Computed values

According to r2SCAN+D4, a two-dimensional crystal of β-GaSe (2 layers) has a hole mass (harmonic mean over directions) of 2.033 m_e.

At the r2SCAN level, Al3InAsSb3 (space group R3m) shows a hole mass (harmonic mean over directions) of 0.189 m_e, a highest zone-centre vibration of the computed cell of 336.7 cm⁻¹ and an energy of mixing from In4AsSb3 and Al4AsSb3 in the P-43m structure of 7.874 meV/atom.

According to PBEsol, a two-dimensional crystal of ordered Mo0.25W0.75Se1.5Te0.5 has a hole mass (harmonic mean over directions) of 0.519 m_e and an energy of mixing from W2Se3Te and Mo2Se3Te as such sheets of -2.274 meV/atom.

At the PBEsol+D3(BJ) level, ordered In0.6Al0.4As0.8P0.2 (space group P1) shows a hole mass (harmonic mean over directions) of 0.112 m_e.

According to r2SCAN, ordered Zn0.75Cd0.25Te0.25Se0.75 (space group R3m) has a hole mass (harmonic mean over directions) of 0.276 m_e and an energy of mixing from Zn3CdTe4 and Zn3CdSe4 in the P-43m structure of 17.07 meV/atom.

According to PBE+D3(BJ), a two-dimensional crystal of γ-InSe (2 layers) (remark: doubtful) has a hole mass (harmonic mean over directions) of 2.274 m_e.

At the r2SCAN level, ordered ZnSn0.5Si0.25Ge0.25N2 (space group P1) shows a hole mass (harmonic mean over directions) of 0.520 m_e.

According to LDA, Ba2ZrPbO6 (barium zirconium lead oxide) (space group I4/m) (remark: doubtful) has a hole mass (harmonic mean over directions) of 2.827 m_e.

At the PBEsol level, In4Ga2AsP5 (space group Cm) (remark: doubtful: it relaxed to a cell whose proportions differ from the given one's by over 8%) shows a hole mass (harmonic mean over directions) of 0.126 m_e and an energy of mixing from In2GaP3 and In2GaAs3 in the Imm2 structure of -0.315 meV/atom.

According to PBE+D3(BJ), a two-dimensional crystal of Sb2SSeTe (space group R3m) (1 layer) has a hole mass (harmonic mean over directions) of 0.542 m_e.

At the revPBE level, Li2TiMoO6 (lithium titanium molybdenum oxide) (space group R3) shows a hole mass (harmonic mean over directions) of 1.920 m_e.

According to r2SCAN+rVV10, BiSb3Se4Te2 (space group Pm) has a hole mass (harmonic mean over directions) of 0.119 m_e.

According to LDA, YInScAlN4 (space group Cm) (remark: doubtful) has a hole mass (harmonic mean over directions) of 1.994 m_e.

At the PBE+D3(BJ) level, As4S3Se3 (space group Cm) shows a hole mass (harmonic mean over directions) of 0.361 m_e.

At the PBE+D3(BJ) level, a two-dimensional crystal of Bi2OS2 (space group P4/nmm) (2 layers) shows a hole mass (harmonic mean over directions) of 0.107 m_e.

According to PBE, MgCdCu4Si2Se8 (space group Pm) has a hole mass (harmonic mean over directions) of 0.298 m_e.

At the r2SCAN level, Al3AsP2O12 (space group C2) (remark: doubtful) shows a hole mass (harmonic mean over directions) of 7.363 m_e.

According to optB88-vdW, VAsO5 (space group Pmn21) (remark: doubtful) has a hole mass (harmonic mean over directions) of 3.889 m_e.

At the LDA level, skippenite (Bi2Se2Te) (space group R-3m) shows a hole mass (harmonic mean over directions) of 0.133 m_e.

According to PBE, Mg2CdZn3O6 (magnesium cadmium zinc oxide) (space group R3) (remark: doubtful) has a hole mass (harmonic mean over directions) of 0.661 m_e.

At the PBEsol level, Sc3PO7 (space group R3m) shows a hole mass (harmonic mean over directions) of 2.916 m_e.

According to LDA, ordered Ge0.25Sn0.5Si0.25O2 (space group Pmmm) has a hole mass (harmonic mean over directions) of 1.501 m_e and an energy of mixing from GeSi3O8 and GeSn3O8 in the Pmmm structure of 56.58 meV/atom.

According to r2SCAN+D3(BJ), a two-dimensional crystal of BiTeI (space group P63mc) (1 layer) has a hole mass (harmonic mean over directions) of 0.744 m_e.

According to PBEsol, Li4SiGeO6 (space group Cm) has a hole mass (harmonic mean over directions) of 2.582 m_e and an energy of mixing from Li2GeO3 and Li2SiO3 in the Cmc21 structure of 2.381 meV/atom.